Computed values

With DFT-LDA, we obtain for a gold dopant on a platinum site (AuPt) (6-fold site) in cubic PuPt₅ (#216) (on 1 of 20 sublattice sites) (remark: not the ground state; doubtful) a net spin moment of the cell of 15.73 μB.
Calculations on Bi substituting for Ca in CaWO4 (I41/a) (12.5% Bi) with DFT-LDA yield a net spin moment of the cell of 1.004 μB and a largest spin moment on one atom of 0.248 μB.